Computed values

1. rhombohedral Zn2Al3CrO8 (R-3m): r2SCAN+U computed minimum direct energy gap 3.85 eV
2. Sc4Ge3O12 (P-1): r2SCAN computed minimum direct energy gap 4.23 eV
3. SrFe4Sb12 (Im-3), no spin: r2SCAN enthalpy of formation -0.06 eV per atom
4. tetragonal Nd4SbTe3 (I4/mmm): r2SCAN+rVV10 enthalpy of formation -1.65 eV per atom
5. chalcopyrite BeSiAs2 (I-42d): r2SCAN+rVV10 lattice thermal conductivity along the most conductive direction at 300 K (BTE, r2SCAN) 129.43 W m⁻¹ K⁻¹
6. triclinic Na3InO3 (P-1): r2SCAN's bands fitted to HSE06's (with spin-orbit coupling) E_CBM − E_VBM of the bands used (HSE06+SOC) 3.05 eV
7. baddeleyite-type TaON: optB86b-vdW computed E_gap 1.90 eV; vs measured: band gap 2.5 eV
8. rhombohedral Bi6SnO12 (R-3), (21-31) surface: r2SCAN surface energy σ 0.21 J m⁻²
9. orthorhombic Th3Si2S (Immm): r2SCAN modulus of elasticity in shear 51 GPa, modulus of elasticity 131 GPa
10. orthorhombic Y2NiGe6 (Cmce): r2SCAN volume per atom 18.9 Å^3/atom
11. BaMgF4 (Cmc21), (010) surface: r2SCAN surface energy σ 0.37 J m⁻²
12. SmIrSb (Pnma): r2SCAN+rVV10 enthalpy of formation -1.01 eV per atom